Calculated properties

Crystal  Space group  Functional  Remark  D(EF) with spin-orbit interaction [per eV per atom]
Ta2CTeSe  P3m1  r2SCAN+rVV10  -  0.18
PaH2Cl2  R-3m  r2SCAN+rVV10  -  0.13
Yb2O2Se  P-3m1  r²SCAN  -  1.01
palladium chromium telluride (PdCrTe4)  P2/m  r2SCAN+rVV10  -  0.28
terbium cobalt iodide (Tb2Co2I)  P63/mmc  r²SCAN  4f levels left out  0.46
CuSn2As3  Cc  r2SCAN+rVV10  -  0.015
Zr-Au-Ga compound ZrAuGa  P63/mmc  r²SCAN  -  0.60
Th8Tc3Te4S  R-3m  r2SCAN+rVV10  -  0.65